Ni6BSn2 (Fm-3m) by HSE12 => electronic DOS in a window of about ±0.2 eV centered on the Fermi energy 0.331 states/eV per atom
magnesium barium silicide MgBaSi (P4/nmm, #129) by DFT (LDA) => electronic DOS in a window of about ±0.2 eV centered on the Fermi energy 0.772 states/eV per atom
Hf3Zn2In intermetallic (P4/mmm, #123), uniaxial strain ∥ [001]: +1% by DFT (r2SCAN) => electronic DOS in a window of about ±0.2 eV centered on the Fermi energy 0.711 states/eV per atom, energy relative to the unstrained structure 0.264 meV atom⁻¹, uniaxial stress σ (positive in tension) 0.874 GPa
Ga3BNSb3 (Amm2, #38), with the lattice vectors of Ga3BNAs3 by DFT-PBEsol => electronic DOS in a window of about ±0.2 eV centered on the Fermi energy 0.161 states/eV per atom
AgCuAl2 intermetallic (Cmme, #67) by MS1 => electronic DOS in a window of about ±0.2 eV centered on the Fermi energy 0.286 states/eV per atom
Ti2HfNi intermetallic (P4/mmm, #123) by vdW-DF-cx => electronic DOS in a window of about ±0.2 eV centered on the Fermi energy 0.970 states/eV per atom, mean carrier speed at the Fermi energy 2.681 10⁵ m/s
zirconium platinum germanide ZrPtGe (P63mc, #186) by DFT (LDA) => electronic DOS in a window of about ±0.2 eV centered on the Fermi energy 0.261 states/eV per atom
ordered Sn0.375Ge0.375Si0.25 (P3m1, #156) by r²SCAN+SOC => electronic DOS in a window of about ±0.2 eV centered on the Fermi energy 0.029 states/eV per atom
titanium tantalum germanide TiTaGe2 (Pmmm, #47) by DFT-PBEsol => electronic DOS in a window of about ±0.2 eV centered on the Fermi energy 0.548 states/eV per atom, mean carrier speed at the Fermi energy 5.090 10⁵ m/s, G_Hill 67.93 GPa, VRH Young's modulus 177.4 GPa, Poisson's ratio (Voigt–Reuss–Hill average) 0.306, v_L (polycrystal) 5.001 km/s
scandium copper silicide Sc3Cu4Si2 (P-62m, #189) by DFT (r2SCAN) => electronic DOS in a window of about ±0.2 eV centered on the Fermi energy 0.498 states/eV per atom
HfAsP (P4/nmm, #129) by OFR2 => electronic DOS in a window of about ±0.2 eV centered on the Fermi energy 0.342 states/eV per atom
Hf2TaSe3Te3 (P3m1, #156), biaxially strained by -4.5% in the (0001) plane by rVV10 (remark: doubtful) => electronic DOS in a window of about ±0.2 eV centered on the Fermi energy 0.481 states/eV per atom
MoTi intermetallic (Pm-3m, #221) by DFT (r2SCAN) => electronic DOS in a window of about ±0.2 eV centered on the Fermi energy 1.728 states/eV per atom, mean carrier speed at the Fermi energy 4.232 10⁵ m/s
CaAg3Zn2 intermetallic (Cmmm, #65) by DFT (r2SCAN) => electronic DOS in a window of about ±0.2 eV centered on the Fermi energy 0.419 states/eV per atom, intraband plasma frequency ω_p (isotropic average) 7.070 eV, orientation-averaged ρλ product 9.812 10⁻¹⁶ Ω m²
ZrHfSn (P4/nmm) by optB88-vdW => electronic DOS in a window of about ±0.2 eV centered on the Fermi energy 0.750 states/eV per atom
zirconium titanium vanadium nitride ZrTiVN3 (Imm2, #44) by DFT (LDA) => electronic DOS in a window of about ±0.2 eV centered on the Fermi energy 0.555 states/eV per atom
La6As3P (Cm) by DFT (r2SCAN) => electronic DOS in a window of about ±0.2 eV centered on the Fermi energy 0.737 states/eV per atom
chromium sulfide Cr6S (P-31m, #162) by DFT-PBEsol => electronic DOS in a window of about ±0.2 eV centered on the Fermi energy 0.980 states/eV per atom, G_Hill 63.69 GPa, VRH Young's modulus 174.0 GPa, elastic tensor component C11 321.7 GPa, elastic tensor component C12 195.3 GPa, elastic tensor component C13 176.2 GPa
Rh3NiGa2 intermetallic (P-3m1, #164), under +0.75% shear between [0001] and [11-20] by DFT (r2SCAN) => electronic DOS in a window of about ±0.2 eV centered on the Fermi energy 0.491 states/eV per atom, maximum local spin moment 1.043 Bohr magnetons, energy relative to the unstrained structure 0.199 meV atom⁻¹, τ 0.640 GPa
TaW2S2Se4 (P3m1, #156) by r²SCAN+rVV10 => electronic DOS in a window of about ±0.2 eV centered on the Fermi energy 0.438 states/eV per atom
zirconium nickel copper silicide ZrNiCuSi2 (I-4m2, #119), uniaxial strain ∥ [100]: -2.4% by hybrid DFT (HSE06) => electronic DOS in a window of about ±0.2 eV centered on the Fermi energy 0.199 states/eV per atom, energy relative to the unstrained structure 5.154 meV atom⁻¹, uniaxial stress σ (positive in tension) -4.843 GPa
ordered In0.75Ga0.25P0.5Sb0.5 (R3m, #160), biaxially strained by +1.2% in the (0001) plane by SG4 => electronic DOS in a window of about ±0.2 eV centered on the Fermi energy 0.039 states/eV per atom, energy relative to the unstrained structure 2.726 meV atom⁻¹, mean biaxial stress (tension positive) 1.304 GPa
cobalt palladium germanide CoPdGe4 (R-3m, #166), biaxially strained by -2% in the (0001) plane by DFT (r2SCAN) => electronic DOS in a window of about ±0.2 eV centered on the Fermi energy 0.311 states/eV per atom, mean biaxial stress (tension positive) -0.519 GPa
zirconium nickel phosphide ZrNi2P2 (I4/mmm, #139) by DFT (r2SCAN) => electronic DOS in a window of about ±0.2 eV centered on the Fermi energy 0.338 states/eV per atom, intraband plasma frequency ω_p (isotropic average) 3.861 eV, ħω_p,ab 3.894 eV, Drude plasma frequency for light polarized along c 3.793 eV, orientation-averaged ρλ product 16.39 10⁻¹⁶ Ω m², ab-plane ρ × λ 16.53 10⁻¹⁶ Ω m²
gallium selenide GaSe (P63/mmc, #194) by rev-vdW-DF2 => electronic DOS in a window of about ±0.2 eV centered on the Fermi energy 0.412 states/eV per atom, mean carrier speed at the Fermi energy 6.581 10⁵ m/s, relative energy E_rel (reference: R-3m structure) 247.9 meV atom⁻¹
tantalum palladium germanide TaPdGe (P-62m, #189) by hybrid DFT (HSE06) => electronic DOS in a window of about ±0.2 eV centered on the Fermi energy 0.578 states/eV per atom
ordered Au2AgZn0.5Cd0.5 (I4/mmm, #139), uniaxial strain ∥ [110]: +3% by DFT (r2SCAN) => electronic DOS in a window of about ±0.2 eV centered on the Fermi energy 0.279 states/eV per atom, energy relative to the unstrained structure 0.494 meV atom⁻¹, uniaxial stress σ (positive in tension) 0.407 GPa
ordered Zr0.5Ti0.5MoN (Pm, #6) by DFT (r2SCAN) => electronic DOS in a window of about ±0.2 eV centered on the Fermi energy 0.538 states/eV per atom, intraband plasma frequency ω_p (isotropic average) 4.164 eV, orientation-averaged ρλ product 12.17 10⁻¹⁶ Ω m²
Fe5Rh intermetallic (C2/m, #12) by optB86b-vdW => electronic DOS in a window of about ±0.2 eV centered on the Fermi energy 0.766 states/eV per atom, spin polarization near the Fermi level 7.32 %, maximum local spin moment 2.646 Bohr magnetons
La4O (Pm-3m), -2.4% biaxial strain in the (110) plane by DFT-PBEsol => electronic DOS in a window of about ±0.2 eV centered on the Fermi energy 1.033 states/eV per atom, energy relative to the unstrained structure 11.44 meV atom⁻¹, mean biaxial stress (tension positive) -2.930 GPa
Pd2Ag3 intermetallic (C2/m, #12) by r²SCAN+D3(BJ)+SOC => electronic DOS in a window of about ±0.2 eV centered on the Fermi energy 0.277 states/eV per atom
titanium vanadium ruthenium nitride TiV2RuN2 (Imm2, #44) by DFT (LDA) => electronic DOS in a window of about ±0.2 eV centered on the Fermi energy 0.655 states/eV per atom